Compound  Symmetry  Functional  Result
CaNi3Ga2  P6/mmm  r2SCAN  electron-phonon coupling strength 0.23; proportion of the total e-ph coupling strength λ carried by the three lowest-lying branches 39 %; SC transition temperature (Tc) 0.00 K; T_c (anisotropic) 0.00 K; phonon-enhanced Sommerfeld coefficient 5.0 mJ/(K² mol of formula units); spin-summed Fermi-level DOS 0.29 per eV per atom
trigonal LiNaO4S  -  r2SCAN  ω_LO,max 1217 cm⁻¹